Simulation summary

With optB86b-vdW on r²SCAN geometries, we obtain for Sn diffusing by the vacancy mechanism in nickel monoaluminide (NiAl) (space group Pm3̄m) (from Sn_Ni plus V_Ni, ground-state pair has Sn moved to the Al sublattice, rich-limit chemical potentials from the elements or vanishing vacancy formation energy, competing compounds neglected) (remark: the same calculation in r2SCAN missed its lab check; an upper bound; diffusion in real samples may be far faster) an activation energy of diffusion with equilibrium vacancies (Ni-rich) of 2.87 eV and an activation energy of diffusion with equilibrium vacancies (Al-rich) of 1.81 eV.

With DFT-r2SCAN, we obtain for Mn migration by the vacancy mechanism in Nb4N3 (space group I4/mmm) (on Nb's site, paired with a vacancy of Nb, rich limits set by the pure elements or spontaneous vacancies, ignoring other compounds) (remark: this method missed its lab check; diffusion in real samples may be far faster) an activation energy of diffusion with equilibrium vacancies (Nb-rich) of 5.03 eV and an activation energy of diffusion with equilibrium vacancies (N-rich) of 3.40 eV.

With RPBE on r²SCAN geometries, we obtain for Mn diffusing by the vacancy mechanism in Ru₂Al₃ (space group I4/mmm) (Ru-substitutional, in a pair with V_Ru, rich limits at Δμ_i = 0 or zero vacancy formation energy, whichever is reached first, without other compounds) (remark: the same calculation in r2SCAN missed its lab check; an upper bound; diffusion in real samples may be far faster) an activation energy of diffusion with equilibrium vacancies (Ru-rich) of 5.29 eV and an activation energy of diffusion with equilibrium vacancies (Al-rich) of 3.61 eV.

Calculations on Ta diffusing by the vacancy mechanism in dimolybdenum carbide (Mo₂C) (space group Pbcn) (on the Mo site, paired with a V_Mo, axes a < c < b, rich limits from the pure elements or spontaneous vacancy formation, competing phases ignored) with RPBE on r²SCAN geometries (remark: the same calculation in r2SCAN missed its lab check; diffusion in real samples may be far faster) yield an activation energy of diffusion with equilibrium vacancies (Mo-rich) of 5.04 eV and an activation energy of diffusion with equilibrium vacancies (C-rich) of 4.76 eV.

Calculations on Mn diffusing by the vacancy mechanism in Ni₂Al₃ (space group P3̄m1) (Al-substitutional, in a pair with V_Al, rich limits at Δμ_i = 0 or zero vacancy formation energy, whichever is reached first, without other compounds) with DFT-r2SCAN (remark: this method missed its lab check; an upper bound; diffusion in real samples may be far faster) yield an activation energy of diffusion with equilibrium vacancies (Ni-rich) of 2.88 eV and an activation energy of diffusion with equilibrium vacancies (Al-rich) of 3.94 eV.

With PBEsol on r²SCAN geometries, we obtain for Ta diffusing by the vacancy mechanism in niobium disilicide (NbSi₂) (space group P6₂22) (Nb-substitutional, in a pair with V_Nb, rich limits at Δμ_i = 0 or zero vacancy formation energy, whichever is reached first, without other compounds) (remark: the same calculation in r2SCAN missed its lab check; an upper bound; diffusion in real samples may be far faster) an activation energy of diffusion with equilibrium vacancies (Nb-rich) of 8.85 eV and an activation energy of diffusion with equilibrium vacancies (Si-rich) of 6.87 eV.

Calculations on Fe migration by the vacancy mechanism in NbAl3 (space group I4/mmm) (on Al's site, paired with a vacancy of Al, rich limits set by the pure elements or spontaneous vacancies, ignoring other compounds) with optB86b-vdW on r²SCAN geometries (remark: the same calculation in r2SCAN missed its lab check; diffusion in real samples may be far faster) yield an activation energy of diffusion with equilibrium vacancies (Nb-rich) of 2.71 eV and an activation energy of diffusion with equilibrium vacancies (Al-rich) of 3.27 eV.

With PBEsol on r²SCAN geometries, we obtain for Pd diffusing by the vacancy mechanism in ruthenium aluminide (RuAl) (space group Pm3̄m) (from Pd_Al plus V_Al, ground-state pair has Pd moved to the Ru sublattice, rich-limit chemical potentials from the elements or vanishing vacancy formation energy, competing compounds neglected) (remark: the same calculation in r2SCAN missed its lab check; a structure wasn't relaxed in its final electronic state; a lower, disordered structure isn't counted; an upper bound; the vacancy wasn't relaxed in its final electronic state; diffusion in real samples may be far faster) an activation energy of diffusion with equilibrium vacancies (Ru-rich) of 5.52 eV and an activation energy of diffusion with equilibrium vacancies (Al-rich) of 6.77 eV.